Computed values

We ran ωB97M-V//ωB97X-D3(BJ) on the gas-phase dissociative electron attachment e⁻ + TaCl4(OMe) → TaCl3(OMe) + Cl⁻ (remark: not checked against measurements) and found that its thermochemical onset at 0 K is 0.23 eV.
When the etch step *NbCl + *Cl → NbCl2(g) (the Nb is an adatom, and takes Cl from the terrace) on Nb(110) with 3.3 Cl/nm² on the terrace (1.23 nm^2 surface supercell) is calculated with rev-vdW-DF2//r2SCAN+rVV10 (remark: not checked against measurements; its electronic state is in doubt; the saddle may be that of another motion), the E_act is 0.42 eV and the backward barrier from the adsorbed product state is 0.19 eV.
When Mo on Cu's site in Cu2O in Pn-3m is calculated with HSE06, the upper limit of the stable charge-state range is 2 e and the lower end of the stable charge-state range is -1 e.
When an O atom (bonded to 4 Zn; 3.18 Å from the defect) at an O vacancy holding one H (charge +1; as H on metal; the missing O was bonded to 1 Ga and 2 Zn; nearest metals Ga at 1.7 Å, Zn at 1.9 Å, Zn at 2.9 Å, Ga at 3.4 Å and Zn at 3.4 Å) in a-InGaZnO (In:Ga:Zn = 1:1:4) is calculated with LAK on r2SCAN geometries (remark: such values missed their lab check; a learned potential made the glass), the C_Q(¹⁷O) is -2.03 MHz.
We ran RPBE//r2SCAN+rVV10 on the reaction SiH2(g) → SiH2* (addition to dangling bonds; the Si atom bridges the two sites) at two neighbouring atoms of a step's edge (bare C and bare C) on H-covered 4H-SiC(0001) with bilayer steps, apart from the reacting sites (periodic surface cell, 2.62 nm²) (remark: not checked against measurements; a structure isn't fully relaxed; one of the step's bonds has already formed) and found that its E_ads of the unreacted molecule (negative = bound) is -3.07 eV.
We ran scalar-relativistic r2SCAN on a pair of neutral Al and Hf atoms in vacuum (lowest electronic state found, classical scattering, repulsive part of the potential, Al projectile on a stationary Hf target, lab-frame energy) (remark: not checked against measurements) and found that its nuclear stopping power per unit atomic number density at 115 eV is 103 eV Å², its nuclear stopping power per unit atomic number density at 345 eV is 183 eV Å², its nuclear stopping power per unit atomic number density at 1151 eV is 310 eV Å² and its nuclear stopping power per unit atomic number density at 3453 eV is 470 eV Å².
We ran LAK on r2SCAN geometries on a Zn atom (bonded to 4 O at 1.90 to 2.04 Å) (the lower in coupling of 2 such) in a-InGaZnO (In:Ga:Zn = 1:3:6) (defect-free, melt-quenched sample 1) (remark: such values missed their lab check; a learned potential made the glass) and found that its ⁶⁷Zn NQCC (C_Q) is 24.2 MHz.
We ran HSE06 ΔSCF on r2SCAN geometries on an O atom (of a hydroxyl; neighbours Ga at 1.89 Å (which has 5 O), In at 2.22 Å (6 O); H at 0.995 Å; 0.99 Å from the defect) at interstitial H (charge +1; as a hydroxyl; nearest metals Ga at 2.4 Å, Ga at 2.5 Å, In at 2.6 Å, In at 2.9 Å and In at 3.1 Å) in amorphous indium gallium oxide with an atomic In:Ga ratio of 1:2 (remark: a learned potential made the glass; without the cell's charged background, about 0.2 eV higher per unit of positive charge) and found that its ΔBE(O 1s) relative to the O mean in the defect-free film is 0.60 eV.
We ran LAK on r2SCAN geometries on an O atom (bonded to 2 In and 1 Ga; 2.87 Å from the defect) at interstitial H (charge -1; as a hydroxyl; nearest metals Ga at 2.6 Å, Ga at 2.7 Å, Zn at 2.8 Å, In at 2.9 Å and In at 3.0 Å) in amorphous InGaZnO4 with a low mass density of 5.53 g cm⁻³ (remark: such values missed their lab check; a learned potential made the glass; metals trap two of the electrons, and in HSE06 such forms are almost never as stable as charge +1; includes a lasting rearrangement of the glass) and found that its C_Q(¹⁷O) is 4.56 MHz.
We ran harmonic transition-state theory on rev-vdW-DF2 on AlH2F(ads) → AlHF(ads) + H(ads) on the Ru(0001) surface (remark: this method missed its lab check on barriers) and found that its lg(k_rev/s⁻¹) at 300 °C, site-normalised, unit coverages is 12.4 and its log10 of the reactive sticking probability at 300 °C is 0.0.
When SiClF3* on the Si-terminated hexagonal MoSi2(10-11) surface is calculated with rev-vdW-DF2, the r(F–Si) within the adsorbate is 1.58 Å and the r(Si–Cl) within the adsorbate is 2.01 Å.
When the gas-phase reaction Ru(acac)2(CO)2 + NH3 → Ru(NH2)(acac)(CO)2 + Hacac (acac: acetylacetonato) is calculated with ωB97M-V//PBE0-D3(BJ) (remark: not checked against measurements), the reaction enthalpy at 298 K is 146.6 kJ mol⁻¹, the Gibbs free energy of reaction at 298 K and 1 bar is 128 kJ mol⁻¹, the Gibbs free energy of reaction at 500 K and 1 bar is 113 kJ mol⁻¹ and the Gibbs free energy of reaction at 700 K and 1 bar is 98 kJ mol⁻¹.
We ran HSE06 on the P(N) defect in wurtzite AlN (lowest formation energy configuration for each q) (remark: not checked against measurements) and found that its formation energy change ΔE_form of the defect in charge state 0 for a -1.5% hydrostatic change in cell volume is 306 meV, its formation energy change ΔE_form of the defect in charge state 0 for a +1.5% hydrostatic change in cell volume is -298 meV, its formation enthalpy change of the defect in charge state 0 with -2% equibiaxial strain in the (001) plane is 597 meV, its formation enthalpy change of the defect in charge state 0 with +2% equibiaxial strain in the (001) plane is -585 meV, its formation energy at -1% strain under [100] uniaxial stress relative to the unstrained crystal, charge state 0, energetically most favourable orientation is 104 meV and its formation energy at +1% strain under [100] uniaxial stress relative to the unstrained crystal, charge state 0, energetically most favourable orientation is -106 meV.
We ran PBEsol on Al lattice sites left vacant at random in Al3Zr in No. 139 (D0₂₃-type, 12.0 in every 100 lattice sites, corresponding to 16% of the aluminum sites) (remark: a cell changed shape, which a film might not allow; not fully relaxed) and found that its RMS atomic displacement from lattice sites is 0.16 Å and its largest principal strain against the perfect crystal at equal volume (in any cell, uncertain by up to 2 points) is 3.2 %.
We ran LAK + Boltzmann transport with a constant relaxation time on Ga in Cmce (r2SCAN structure, axes a < c < b) (remark: the same calculation in r2SCAN missed its lab check on Hall coefficients for a constant mean free path; a component's sign depends on the scattering that is assumed; so anisotropic that a polycrystal's value can lie far from the mean) and found that its 295 K ordinary Hall coeff. (low field, B along a, − for electrons, + for holes) is -5.77 ×10⁻¹⁰ m³/C, its ordinary Hall coefficient R_0 at 295 K in a weak field parallel to b (negative for electron-like carriers) is -0.669 ×10⁻¹⁰ m³/C, its low-field ordinary Hall coefficient R_H at 295 K for B ∥ c is -9.32 ×10⁻¹⁰ m³/C and its direction-averaged ordinary low-field Hall coefficient R_H at 295 K (negative for electrons) is -5.25 ×10⁻¹⁰ m³/C.
When P on Al's site in alpha-Al2O3 in R-3c (neutral, 1e20 defects/cm³) is calculated with HSE06 (partly with r2SCAN force constants) + T-matrix and Boltzmann transport (remark: the same calculation in r2SCAN missed its lab check), the phonon thermal conductivity normal to the c-axis at 300 K is 30.3 W m⁻¹ K⁻¹ and the c-axis lattice thermal conductivity κ_L at 300 K is 30.0 W m⁻¹ K⁻¹.